Computed values

LaRu2Sb2, (101) film, about 8 Å thick (on the ordered crystal's own axes); optB86b-vdW; near-Fermi-level density of states (DOS, window half-width ≈ 0.2 eV) 0.975 states/eV per atom
Sn2Si5 (C2/m); r2SCAN; lattice parameter along the a axis 7.061 Å; unit-cell edge length b 4.077 Å; unit-cell parameter c 23.49 Å
V3Ru (Fm-3m), neutral V vacancy (next to 8 V), 32-atom cell; HSE06; near-Fermi-level density of states (DOS, window half-width ≈ 0.4 eV) 0.566 states/eV per atom
Cu4SnSiS6 (Cm); optB86b-vdW (remark: doubtful: it includes the strain energy of another functional's geometry); alloy formation enthalpy from the Imm2 parent compounds Cu2SiS3 and Cu2SnS3 3.961 meV atom⁻¹
In2AlNAs2 (I-4m2), (100)-oriented surface, d_slab = 7.9 Å; HSEsol; CBM depth below vacuum 4.6 eV
Ba5B4O10F2 (C2/c), beryllium incorporated on the boron sublattice (Be_B) (site 2 of 2), 1/8 substitution; HSE06; lattice parameter along the a axis 20.83 Å; unit-cell edge length b 7.100 Å; unit-cell parameter c 8.671 Å; lattice volume change on a per-atom basis 0.432 %
HfTeSCl2 (Cm); B1WC; median optical transition energy E_med 5.447 eV
Hf4Cu4Sn2Si2As3P (Fmm2); r2SCAN; alloy formation enthalpy from the P-4m2 parent compounds Hf2Cu2SnSiAs2 and Hf2Cu2SnSiP2 2.419 meV atom⁻¹
lanthanum niobium oxide (La6NbO12) (R-3); optB88-vdW; near-Fermi-level density of states (DOS, window half-width ≈ 0.4 eV) 0.807 states/eV per atom
intermetallic SmTl3 (Pm-3m), (111)-oriented surface, d_slab = 5.5 Å; r2SCAN+SOC; net magnetic moment μ 1.5 μ_B/atom
scandium silver antimonide (ScAg2Sb) (P4/mmm), neutral silver-on-scandium antisite (Ag_Sc), relative to the pure elements, supercell of 32 atoms; rev-vdW-DF2 (remark: doubtful: it includes the strain energy of another functional's geometry); defect formation energy 2.6 eV
intermetallic CaLa3Pt2 (Pmc21), neutral calcium-on-platinum antisite (Ca_Pt) (next to 2 Ca and 5 La), relative to the pure elements, supercell of 24 atoms; LAK (remark: doubtful: it includes the strain energy of another functional's geometry); defect formation energy 5.1 eV
ZnSnPSb (I212121), oxygen incorporated on the phosphorus sublattice (O_P), 1/8 substitution; PBEsol+D3 (remark: doubtful: it includes the strain energy of another functional's geometry); substitution energy E_sub -1.1 eV
molybdenum manganese boride (MoMn2B4) (Immm), (100)-oriented surface, d_slab = 6.0 Å; HSE06; near-Fermi-level density of states (DOS, window half-width ≈ 0.2 eV) 0.302 states/eV per atom; spin polarisation in the vicinity of the Fermi level 12.38 %; max. atomic spin moment m_s 3.363 μB
RbIO2F2 (Pca21), (100)-oriented surface, d_slab = 12.7 Å; GAM (remark: doubtful: it includes the strain energy of another functional's geometry); surface energy 0.2 J/m2
TaNb7N5 (Amm2), neutral H interstitial, 26-atom cell; r2SCAN+SOC; near-Fermi-level density of states (DOS, window half-width ≈ 0.4 eV) 0.514 states/eV per atom
MgZn3SeTe3 (Cm), neutral Se-on-Te antisite (next to 2 Mg and 2 Zn), 32-atom cell; PBEsol; average outward displacement of the defect's nearest neighbors -0.138 Å; max. displacement of host atoms 0.163 Å
intermetallic Sr2Pd (I4/mcm), (101)-oriented surface, d_slab = 12.7 Å; r2SCAN+SOC (remark: doubtful: it includes the strain energy of another functional's geometry); surface energy 0.5 J/m2
chalcopyrite AgTlS2; PBEsol; shear modulus (VRH average) 14.45 GPa; Hill-averaged Young's modulus 40.02 GPa; single-crystal elastic constant C11 67.78 GPa; single-crystal elastic constant C12 52.79 GPa; single-crystal elastic constant C13 52.42 GPa; single-crystal elastic constant C33 68.33 GPa
hafnium titanium nitride (Hf4TiN4) (I4/m), (001)-oriented surface, d_slab = 9.0 Å; WC (remark: doubtful: it includes the strain energy of another functional's geometry); surface energy 1.8 J/m2
InAl7P2As6 (Pm); HSE06; computed widest DOS gap near the Fermi level E_F 2.094 eV; computed HOMO-LUMO gap 2.094 eV
CsYMnBr6 (P312), (11-20) surface, 14.0 Å film; PBEsol; ionization potential (IP) 5.9 eV
intermetallic VPd3Cu2 (P4/mmm); rMS-RPBEl; near-Fermi-level density of states (DOS, window half-width ≈ 0.2 eV) 0.755 states/eV per atom
15R-SiC, magnesium incorporated on the silicon sublattice (Mg_Si) (site 4 of 5), 1/35 substitution; r2SCAN; total spin magnetic moment of the cell 2 μB; max. atomic spin moment m_s 0.335 μB
B1 PbSe, zirconium incorporated on the lead sublattice (Zr_Pb), 1/16 substitution; PET-OMat-S (machine-learned potential); substitution energy E_sub -0.7 eV
strontium palladium phosphide (Sr2Pd3P3) (Immm); PBEsol; near-Fermi-level density of states (DOS, window half-width ≈ 0.4 eV) 0.373 states/eV per atom; shear modulus (VRH average) 50.54 GPa; Hill-averaged Young's modulus 130.6 GPa; VRH Poisson's ratio 0.292
tungsten gallium aluminum germanide (W3GaAl3Ge2) (C2); PET-OMat-S (machine-learned potential); ΔE_f -0.1 eV/atom
Ba2Se3S (P1), neutral vacancy on the selenium sublattice (V_Se) (site 2 of 3), periodic cell with 36 atoms; HSE06; computed widest DOS gap near the Fermi level E_F 1.955 eV; computed HOMO-LUMO gap 1.955 eV
iron tin germanide (Fe3SnGe), (10-11) slab, ~8 Å thick, indexed on the ordered crystal's axes, outermost Fe replaced by Co; BLYP; near-Fermi-level density of states (DOS, window half-width ≈ 0.2 eV) 0.716 states/eV per atom; spin polarisation in the vicinity of the Fermi level -5.74 %; max. atomic spin moment m_s 2.065 μB
plutonium chloride (PuCl3) (P63/m), (0001)-oriented surface, d_slab = 8.3 Å; PBEsol+U+SOC (remark: doubtful: it includes the strain energy of another functional's geometry); surface energy 0.3 J/m2
intermetallic IrCo4 (I4/m); TASK; near-Fermi-level density of states (DOS, window half-width ≈ 0.2 eV) 0.903 states/eV per atom; spin polarisation in the vicinity of the Fermi level -73.40 %; max. atomic spin moment m_s 2.026 μB
AlB2-type CrB2, beryllium incorporated on the chromium sublattice (Be_Cr), 1/8 substitution; HSE06; near-Fermi-level density of states (DOS, window half-width ≈ 0.4 eV) 0.153 states/eV per atom; spin polarisation in the vicinity of the Fermi level 16.66 %; total spin magnetic moment of the cell 15.92 μB; max. atomic spin moment m_s 2.491 μB